Compound	Space group	System	Functional	Remark	Result
Fd-3m Ge_(1−x)N_x with x = 0.463% (2.0×10²⁰ substitutional N atoms per cm³)	-	periodic neutral impurities, r2SCAN lattice of the undoped host, spin-orbit coupling neglected, conduction band minimum taken at the L point	r²SCAN	not checked against measurements	theoretical average in-gap impurity band energy relative to the VBM 0.23 eV; theoretical low-energy edge of the impurity band in the forbidden gap, measured from the VB top -0.03 eV; theoretical high-energy edge of the impurity band in the forbidden gap, measured from the top of the valence band 0.31 eV; fractional occupation of the impurity band in the band gap 50 %; N character of the in-gap impurity band 9 %; degree of localisation of the in-gap impurity band on the atoms neighbouring N 24 %
the reaction HCl* → Cl* + H* on Mo(110) precovered with 5.3 C per nm²	-	1.12 nm² cell	rev-vdW-DF2	this method missed its lab check on clean surfaces' barriers; the surface itself rearranges; the layer rearranges into a lower form than its reference; the layer has a lower arrangement that the search missed; the saddle is mainly another motion than the bond's breaking	reverse activation energy relative to the separately adsorbed products 2.59 eV
a-SiO2	-	reaction Si-O + H2O → Si-OH + H-O of one molecule with one Si-O bond, molecule alongside, prior to cleavage of one 1.61 Å bond chosen for its low-lying saddle point, between the attacked Si (bonded to 4 O) and the leaving O (bonded to 2 Si, angle at O 132°)	r²SCAN+rVV10	a learned potential made the glass	Bader charge on the attacked Si atom 3.25 e; Bader charge of the leaving oxygen -1.63 e; Bader effective charge of the O atom originating from the molecule -1.23 e; Bader charge of the transferred hydrogen 0.62 e
Pt3Ga	P4/mbm	crystal structure from r2SCAN	LAK + Boltzmann transport with a constant relaxation time	the same calculation in r2SCAN missed its lab check on Hall coefficients for a constant mean free path; the mean Hall coefficient's sign depends on the scattering that is assumed	normal Hall coefficient at 295 K (low field along a, negative for n-type conduction) 1.18 ×10⁻¹⁰ m³/C; initial slope dρ_H/dB of the ordinary Hall resistivity at 295 K for B ∥ c (negative if electron-like) 2.92 ×10⁻¹⁰ m³/C; direction-averaged ordinary low-field Hall coefficient R_H at 295 K (negative for electrons) 1.76 ×10⁻¹⁰ m³/C
O-deficient, Pb-doped monoclinic Hf0.5Zr0.5O2 (P21/c), 9.38% of cation sites holding Pb and 4.69% of O sites empty for charge neutrality	-	cell and ions relaxed to zero stress, single Zr15Hf14Pb3O61 SQS cell	HSE06	not checked against measurements	average high-frequency dielectric constant ε_∞ 4.52
amorphous Al2O3 with 7.2 OH per nm²	-	reaction O-H* + Mo(PhEt)2 → O-Mo(PhEt)(PhEt·H)* (Mo(PhEt)2 = bis(ethylbenzene)molybdenum) at a full inhibitor layer of ethanol (bound by EtOH + OH* → C2H5O* + H2O; 5.4 per nm²), less one molecule per cell,, 1.11 nm² cell, gas at 10 Pa	transition-state theory on HSE06-D3(BJ)//r²SCAN+rVV10	not checked against measurements; a spectator ligand has slipped on or left its metal; an unconfirmed saddle; crowded by its periodic images; one patch of a glass that a learned potential made; the slab has a lower form; with estimated vibrations	log10 k_fwd (k_fwd in s⁻¹, adsorbed reactant) at 250 °C -14.2
CH3 on the Si/Ti-terminated (0001) surface of Ti5Si3	-	-	RPBE//rev-vdW-DF2	the same calculation in rev-vdW-DF2 missed its lab check on binding energies; its magnetic state may differ from rev-vdW-DF2's; the program warned about an electronic state	ΔG of adsorption at 200 °C and a pressure of 10 Pa, harmonic adsorbate model -1.22 eV; ΔG of adsorption at 300 °C and a pressure of 10 Pa, harmonic adsorbate model -0.96 eV; ΔG of adsorption at 400 °C and a pressure of 10 Pa, harmonic adsorbate model -0.71 eV
wurtzite AlN	P6_3mc	complex formed by a beryllium dopant on an aluminum site and a vacant aluminum site, net spin moment: 2 μB for charge +2, 1 μB for charge +1	HSE06	the same atoms are lower as another defect; such values missed their lab check	PL band width W(0 K) for electron capture by the +2 state 0.48 eV
gaseous InH(NMe3)	-	name: hydrido(trimethylamine)indium	B2GP-PLYP-D3(BJ)//ωB97X-D3(BJ)	not checked against measurements	VIE 6.87 eV; adiabatic IP 6.65 eV
bare (0001) face of ruthenium	-	tetrakis(dimethylamido)titanium adsorbed on a full inhibitor layer of aniline (bound by aniline → C6H6N* + ½ H2; 1.9 per nm²), surface cell area 1.57 nm², p = 10 Pa	transition-state theory on r²SCAN+rVV10	not checked against measurements; with estimated vibrations	log₁₀ of the equilibrium fractional surface coverage of the undissociated molecule at 250 °C, reactions excluded -6.3
the reaction NH* → H* + N* on Al/Ni-terminated NiAl(110)	-	-	rev-vdW-DF2	this method missed its lab check	activation energy from the adsorbed reactant 1.75 eV
rocksalt-structured GaN with substitutional Sc at a cation fraction of 4.17%	-	cell and ions relaxed to zero stress, single Ga46Sc2N48 SQS cell	r²SCAN	the same calculation in HSE06 missed its lab check	theoretical bandgap (counting any defect levels) 1.15 eV
the aqueous cleavage of the Si-Sn bond of Si(OH)3-SnH3 (a cluster model of SiGeSn) by OH⁻	-	3 further explicit waters, etchant at 1 mol/L, associative path	LC-ωPBE-D3(BJ)/SMD//B3LYP-D4	this method missed its lab check	G(reactant complex) − G(separated reactants) at 25 °C -9.3 kJ/mol; free energy of TS1 (Si–O formation with H transfer) relative to the isolated reactants at 25 °C 42.7 kJ/mol; G(first intermediate, adduct) − G(separated reactants) at 25 °C 16.3 kJ/mol; ΔG‡(TS2) with respect to the separated reactants for Si–Sn bond scission at 25 °C 43.5 kJ/mol; relative free energy of the bond-cleaved second intermediate bearing a new group on its center (25 °C, sum of isolated reactants set to zero) -55.3 kJ/mol; Gibbs energy ΔG of transition state 3 (hydrogen transfer step) with respect to infinitely separated reactants at 25 °C -21.3 kJ/mol
InGaZnO4	P2/m	interstitial F next to interstitial H, Ga and Zn ordered in rows, charge +1, spin 1/2, about C1 symmetry, nucleus: H with 1 O at 0.97 Å, part of the defect, 5.74 Å from the atom with the most spin	DD-PBE0 on HSE06 geometries	a lower, rearranged state exists	¹H Fermi contact coupling -0.07 MHz; ¹H dipolar hyperfine coupling T (A∥ = a_iso + 2T) 0.83 MHz; spin density integrated over the atom's Voronoi cell 0.000 electrons
dissociation of adsorbed cyclo[C(CHC)CCHCHCH] into cyclo[C(CHC)CCCHCH]* and H* on Rh(211)	-	-	RPBE//rev-vdW-DF2	-	activation energy from the adsorbed reactant 0.73 eV
Sb substitution for Si at the (114)[1-10] symmetric tilt GB in C11b-type WSi2	-	Γ = 1/0.82 atoms/nm²	r²SCAN	not checked against measurements; the fracture surfaces are metastable	Δ(2γ_int) per solute atom in the Rice-Wang model, solute at its most stable site on either fracture surface (negative = embrittling) -2.52 eV; segregation-induced change in ideal work of fracture per unit area, solute at its most stable site on either fracture surface -0.49 J/m^2; surface segregation energy from a substitutional site in bulk WSi2, solute at its most stable site on either fracture surface (negative if bound) -3.55 eV
gaseous Rh(OAc)2	-	name: bis(acetato)rhodium	binary-encounter-Bethe (BEB) theory on Hartree-Fock orbitals with an ωB97M-V threshold	not checked against measurements; Hartree-Fock's electronic state may differ from DFT's	Maxwellian electron-impact ionization rate coefficient at T_e = 2 eV 1.8e-16 m³/s; Maxwellian electron-impact ionization rate coefficient at T_e = 3 eV 1.8e-15 m³/s; Maxwellian electron-impact ionization rate coefficient at T_e = 5 eV 1.5e-14 m³/s; Maxwellian electron-impact ionization rate coefficient at T_e = 10 eV 9.7e-14 m³/s
nonpolar orthorhombic Pbcn polymorph of HfO2 at an Sr cation fraction of 3.12% and a compensating O-vacancy site fraction of 1.56%	-	epitaxial constraint: polar phase (001), biaxial strain -1%, orientation of lowest energy for this phase, 1 SQS, Hf31SrO63	r²SCAN+rVV10	-	V per cation 36.24 Å^3; average in-plane normal stress, (σ_1 + σ_2)/2, tension positive 0.6 GPa
gas-phase reaction Hf(N(CH3)2)3Cp + Si(OH)(NH2)3 → Hf(OSi(NH2)3)(N(CH3)2)2Cp + HN(CH3)2	-	second reactant: a molecular model of a silanol on nitride; surface modeled: silicon nitride	ωB97X-D3(BJ)	-	ΔS_r(T = 298 K, P = 1 bar) -22.5 J/(mol K); ΣZPE(products) − ΣZPE(reactants) 5.3 kJ/mol
gaseous GeBr2	-	name: dibromogermylene	ωB97X-D3(BJ)	-	ZPE correction 0.044 eV
amorphous In-Ga oxide (In:Ga = 1:2)	-	In atom (bonded to 5 O; to 6 O without the defect; 2.30 Å from the defect) at an O vacancy (charge 0; the missing O was bonded to 2 In and 2 Ga; nearest metals Ga at 1.5 Å, In at 1.9 Å, In at 2.3 Å, Ga at 2.5 Å and Ga at 3.4 Å)	HSE06 on r²SCAN geometries	such values missed their lab check, which had only other elements; a learned potential made the glass	¹¹⁵In NQCC (C_Q) 294 MHz
the reaction SiCl3CH2CHCH2* → CH2CHCH2* + SiCl3* on Si-terminated CoSi2(111)	-	-	RPBE//rev-vdW-DF2	the reactant is unbound in this method, so this means little	activation energy from the adsorbed reactant 1.53 eV
gas-phase reaction [Cu(OH)]2 → 2 Cu(OH)	-	-	a collision-limit estimate on ωB97M(2)//PBE0-D3(BJ)	not checked against measurements	log10 of an upper bound on the high-pressure rate constant in s⁻¹ at 200 °C -6.4; log10 of an upper bound on the high-pressure rate constant in s⁻¹ at 300 °C -2.4; log10 of an upper bound on the high-pressure rate constant in s⁻¹ at 400 °C 0.4
dissociative electron attachment to gas-phase Ga(SH)3 forming SH⁻ and Ga(SH)2	-	-	r²SCAN-D4//ωB97X-D3(BJ)	not checked against measurements	0 K thermochemical threshold energy 1.15 eV
the gas-phase dissociative ionization e⁻ + C7F8 → C7F7 (SMILES F[C](F)c1c(F)c(F)c(F)c(F)c1F) + F⁺ + 2 e⁻	-	parent molecule: octafluorotoluene	ωB97M-V//ωB97X-D3(BJ)	-	0 K thermochemical threshold energy 22.47 eV
gas-phase reaction TaF5 + H2S → TaF4(SH) + HF	-	-	ωB97M-V//PBE0-D3(BJ)	not checked against measurements	298 K reaction enthalpy 68.4 kJ/mol; Gibbs free energy of reaction at 298 K and 1 bar 68 kJ/mol; Gibbs free energy of reaction at 500 K and 1 bar 67 kJ/mol; Gibbs free energy of reaction at 700 K and 1 bar 66 kJ/mol
4H-SiC	-	nickel dopant on a silicon site, 4H polytype, charge +1, spin 1/2, on the hexagonal site of Si, about Cs symmetry, nucleus: Si with 4 C at 1.87 to 1.90 Å, 3.13 Å from the atom with the most spin	PBEsol on HSE06 geometries	-	spin density integrated over the atom's Voronoi cell 0.013 electrons
rutile SnO2	P42/mnm	N on O's site, charge -1, no free-carrier scattering, 1e20 defects/cm³	HSE06 (partly with r²SCAN force constants) + T-matrix and Boltzmann transport	the same calculation in r2SCAN missed its lab check on dopants that give free carriers; the defect's scattering is probably a little low	in-plane (⊥ c) lattice thermal conductivity at 300 K 38.8 W/(m K); lattice thermal conductivity along the c axis at 300 K 57.9 W/(m K)
amorphous Ga2O3	-	O atom (neighbours Ga at 1.86 Å (which has 4 O), Ga at 1.92 Å (4 O), Ga at 1.99 Å (5 O); 2.9 Å from the defect) at an O vacancy (charge +1; the missing O was bonded to 3 Ga; nearest metals Ga at 1.7 Å, Ga at 2.0 Å, Ga at 2.3 Å, Ga at 3.3 Å and Ga at 3.3 Å)	r²SCAN	a learned potential made the glass; this form is never the stable one in HSE06	spin-up minus spin-down s-electron count in the atomic PAW sphere 0.007 electrons; p-orbital spin population in the atom's PAW sphere 0.047 electrons
reactant complex of the gas-phase abstraction Ru(EtCp)(dmpd) + H → Ru(cyclo[C(CHCH3)CHCHCHCH])(dmpd) + H2	-	doublet; dmpd: 2,4-dimethylpentadienyl	PBE0-D3(BJ)//ωB97X-D3(BJ)	not checked against measurements	enthalpy relative to the separated reactants at 298 K -1.3 kJ/mol
(001)-oriented monoclinic ZrO2 after surface hydroxylation (7.5 × 10¹⁴ OH/cm² in bridging sites)	-	Cl atom (in ClMoO2; bonded to Mo; accepting an H bond from O) of the adsorbed product of the step O-H* + MoO2Cl2 → O-MoO2Cl* + HCl, adsorbed at a surface density of 0.93 × 10¹⁴ per cm²	PBEsol ΔSCF on r²SCAN+rVV10 geometries	its lab check passed, but had no case like this; the product may have lower forms	Cl 2p3/2 XPS peak position on a binding-energy scale zeroed at the adsorbate-free surface's vacuum level and calibrated with one measured line 203.53 eV
(10-10) face of β-Si3N4, initially adsorbate-free, following HCl uptake of 4.5 molecules/nm²	-	1.32 nm² surface cell	r²SCAN+rVV10	a rebuilt layer, which a real surface needn't reach	Bader charge state (average net charge) of newly added H attached to 1 N 0.40 e; average H-N distance for added H with 1 bonded N neighbors 1.011 Å